Computed values

We ran r²SCAN on Al₂ZnGeO₆ [No. 146] (on the lattice of Sc2ZnGeO6) and found that its minimum optical phonon frequency ω_min at the Γ point (imaginary modes negative) is 48.06 cm-1.